Rh3CrO6 (R-3) by r²SCAN => bulk modulus 247 GPa
Li2Ge3B12 (P42/mmc) by r²SCAN => bulk modulus 148 GPa
Nb4Sr3O8Te (P2_1/m) by GGA-PBEsol => bulk modulus 117 GPa
MoSc7N8 (Cmmm) by GGA-PBEsol => bulk modulus 233 GPa
diopside (CaMgSi2O6) (C2/c) by r²SCAN => bulk modulus 116 GPa; vs expt.: bulk modulus = 113 GPa (diopside)
Y4BS3 (Cmmm) by GGA-PBEsol => bulk modulus 95 GPa
SnAgMg (F-43m) by r²SCAN => bulk modulus 65 GPa
GaIr2Sc (Fm-3m) by r2SCAN+rVV10 => bulk modulus 220 GPa